Calculated properties

[r²SCAN+rVV10] P1 Pd6 Sb2 (P31m), point defect V_Pd⁰ (12-fold site), 27-atom cell, from the pure elements: defect formation energy = 0.85 eV
[DFT-HSE06] H2 S1 Se1 Y2 (P3̄m1), point defect Se_S⁰, 54-atom cell, from the pure elements: defect formation energy = 0.43 eV
[DFT-HSE06] Y2Zn2In (P4/mbm), neutral In-on-Y antisite, 30-atom cell, from the pure elements (remark: doubtful: it includes the strain energy of another functional's geometry): defect formation energy = 1.10 eV
[DFT-PBEsol] Hf5 Sc1 Si4 (P4/m), point defect V_Si⁰, 40-atom cell, from the pure elements: defect formation energy = 3.53 eV
[DFT-PBEsol] Ni3 Pt1 (I4/mmm), point defect V_Pt⁰, 32-atom cell, Ni-rich: defect formation energy = 1.92 eV
[DFT-r2SCAN] Cl2 Fr1 K1 (R3̄m), point defect V_Cl⁰, 28-atom cell, from the pure elements: defect formation energy = 4.68 eV
[DFT-HSE06] 4H-silicon carbide (P6₃mc), point defect Coᵢ⁰, 72-atom cell, from the pure elements (remark: doubtful: it includes the strain energy of another functional's geometry): defect formation energy = 5.05 eV
[r²SCAN+rVV10] La6Sn2Te3S (P-1), neutral H interstitial, 36-atom cell, from the pure elements (remark: doubtful: it includes the strain energy of another functional's geometry): defect formation energy = -0.34 eV
[DFT-PBEsol] Ca5 In1 (P4/mmm), point defect Inᵢ⁰, 24-atom cell, Ca-rich: defect formation energy = 1.25 eV
[WC] Mo2 N3 Zr1 (P6₃/mcm), point defect V_N⁰, 36-atom cell, from the pure elements (remark: doubtful: it includes the strain energy of another functional's geometry): defect formation energy = 3.45 eV
[DFT-r2SCAN] Ir1 Mg1 Rh1 Ti1 (F4̄3m), point defect Rh_Mg⁰, 32-atom cell, from the pure elements: defect formation energy = 2.26 eV
[PET-OMAD-S (machine-learned potential)] Hf2 Mg2 Ti1 (I4/mmm), point defect V_Hf⁰, 25-atom cell, from the pure elements: defect formation energy = 2.05 eV